First-principles data

r2SCAN with a full core hole predicts that an O atom (neighbours Ga at 1.97 Å (which has 5 O), Zn at 2.12 Å (5 O), In at 2.19 Å (5 O), In at 2.23 Å (6 O)) in In-Ga-Zn oxide (amorphous, 4:1:1 metal atomic ratio) (non-defective cell, melt-quench realization 4, spectrum broadened by 1 eV, photon energies calibrated using the experimental ZnO peak) (remark: not checked against measurements; a learned potential made the glass) has a peak cross-section of the O K-edge absorption (1st of 5 peaks) of 0.71 Mb, a peak cross-section of the O K-edge absorption (2nd of 5 peaks) of 0.81 Mb, a peak cross-section of the O K-edge absorption (3rd of 5 peaks) of 0.89 Mb, a peak cross-section of the O K-edge absorption (4th of 5 peaks) of 0.88 Mb and a peak cross-section of the O K-edge absorption (5th of 5 peaks) of 0.39 Mb.

DD-RSH-CAM predicts that In on Zr's site in HfZrO4 [P21] (an ordered alloy) has a distance from the In atom to its nearest neighbour, O (charge +1) of 2.07 Å, a displacement of the In atom from the lattice site (charge +1) of 0.17 Å, a distance from the In atom to its nearest neighbour, O (charge -1) of 2.09 Å and a displacement of the In atom from the lattice site (charge -1) of 0.05 Å.

r2SCAN-D4//ωB97X-D3(BJ) gives dissociative ionization of gas-phase NbFCl2 by electron impact to give NbFCl⁺ + Cl + 2e⁻ (remark: not checked against measurements) a thermochemical threshold energy at 0 K of 12.63 eV.

ωB97M-V/SMD//B3LYP-D4 predicts that the intermediate in the aqueous cleavage of the Si-O bond of Si(CH3)(OH)2-OSiH3 (a cluster model of a low-k organosilicate) by water (helped by F⁻) (3 further explicit waters, etchant at 1 mol/L, associative path; at this point: adduct) has a Si-O Wiberg bond order (bond to the leaving group) of 0.58, an intrinsic atomic orbital charge on the central Si of 1.78 e and an intrinsic atomic orbital charge on the leaving O of -1.04 e.

r2SCAN+rVV10 predicts that GaCl3 adsorbed on the clean Co(0001) surface (associative (non-dissociative) adsorption at 1.19 nm⁻²) (remark: at best metastable, as a reacted form is lower in r2SCAN+rVV10) has a deformation energy of the surface of 0.47 eV, a deformation energy of the adsorbate of 1.09 eV, an interaction energy of the deformed adsorbate and surface of -3.69 eV, a nonlocal dispersion term of the adsorption energy of -0.54 eV, a zero-point energy change on adsorption of 0.00 eV and a highest harmonic wavenumber of the adsorbate of 348 cm-1.

r²SCAN predicts that an additional O atom in a-Ta2N (one simulation box, in the deepest energy well, surrounded by Ta at 1.99, 2.14 and 2.36 Å) (remark: a most stable site has a host atom moved to another place, and a lower one may have been missed; a learned potential made the glass) has a vibrational frequency of O in the fixed host (lowest of three modes) of 238 cm⁻¹, a vibrational frequency of O in the fixed host (middle of three modes) of 415 cm⁻¹ and a vibrational frequency of O in the fixed host (highest of three modes) of 495 cm⁻¹.

r2SCAN+rVV10//rev-vdW-DF2 predicts that the loss of one I atom from adsorbed MoOI2 to the Mo(110) surface, leaving MoOI* and I* (remark: this method puts whole depositions too far uphill) has a reaction energy (each species adsorbed separately) of -0.52 eV.

RPBE on r2SCAN geometries gives Ti dissolved in scandium trialuminide [Pm-3m] (element-rich limits at μ_i = μ_i(pure element) or where a vacancy formation energy reaches zero, other compounds neglected) (remark: the same calculation in r2SCAN missed its lab check; this route is in doubt) an equilibrium activation energy of diffusion by Al vacancies, from its most stable site (Al-rich) of 4.39 eV and an equilibrium activation energy of diffusion by Al vacancies, from its most stable site (Sc-rich) of 1.81 eV.